compound  system  method  result
interstitial C in the Ru(10-10) subsurface  1.4 C atoms/nm², lowest-energy site 2.15–4.3 Å below the surface  rev-vdW-DF2  C height above the topmost atoms of the clean surface -3.77 angstrom; C–Ru NN distance 1.99 angstrom; Bader net atomic charge Q(C) -0.78 e
TS for inward diffusion of C at Mo(110)  C coverage 1.8 atoms/nm², between the most stable surface site and the most stable subsurface site up to 2.15 Å deep  rev-vdW-DF2  C height above the topmost atoms of the clean surface -0.25 angstrom; C–Mo NN distance 1.97 angstrom; Bader net atomic charge Q(C) -1.21 e